## AgRu$_4$Ir (P3m1, #156)
DFT-HSE06 results
theoretical band gap E$_g$: 0.00 eV

## ScCu3O6 (Cmmm), -1.5% uniaxial strain along [010]
DFT-PBEsol results
DOS near E$_F$ (about ±0.2 eV): 0.678 states/eV per atom
ΔE vs. the undeformed cell: 1.786 meV per atom
axial stress under uniaxial loading (tensile positive): -3.565 GPa

## BaYCuNiO5 (P4mm)
DFT-PBEsol results
remark: doubtful: two programs disagree under PBEsol
589 nm extinction coefficient: 1.975

## SeOCl2 (Pca21)
SevenNet-0+D3(BJ) (machine-learned potential) results
formation energy from the elements: -0.63 eV atom⁻¹

## aluminum tetraoxycarbide (Al$_4$CO$_4$) (Cmc2$_1$, #36), strained +2.25% in shear between [010] and [100]
evGW0@r2SCAN results
theoretical smallest valence-to-conduction band gap at the same k-point: 6.496 eV
median optical excitation energy: 12.04 eV

## trigonal Mg6SSeTe4 (P3m1, No. 156), +1.12% shear strain between [0001] and [11-20]
SCAN0 results
theoretical band gap E$_g$: 3.63 eV

## Bi$_2$La$_2$Cs$_2$S (I4/mmm, #139), in the Cs$_2$Lu$_2$Bi$_2$S lattice
DFT-HSE06 results
DOS near E$_F$ (about ±0.2 eV): 0.260 states/eV per atom

## TiBiF$_6$ (R$\bar{3}$, #148), -0.75% strain applied along the [0001] axis
DFT-r2SCAN results
DOS near E$_F$ (about ±0.2 eV): 0.653 states/eV per atom
spin polarization around the Fermi energy: 100 %
highest spin moment of any atom: 0.898 μB
ΔE vs. the undeformed cell: -0.025 meV per atom
axial stress under uniaxial loading (tensile positive): -0.216 GPa

## Au$_4$Pd$_3$Hf$_2$ (C2/m, #12), +1.6% strain applied along the [010] axis
DFT-r2SCAN results
average volume per atom: 17.0 Å³ per atom

## Sn$_3$Hf$_2$S$_2$Se$_8$ (P3m1, #156)
r2SCAN+D3(BJ) results
theoretical smallest valence-to-conduction band gap at the same k-point: 1.227 eV

## Ga$_7$InTe$_2$Se$_6$ (P3m1, #156), (0001) plane strained biaxially by +0.8%
r2SCAN+D3(BJ) results
average volume per atom: 26.8 Å³ per atom

## CrTe3 (P21/m)
rev-vdW-DF2 results
mean Cr-site bond distance (CN = 8): 2.847 Å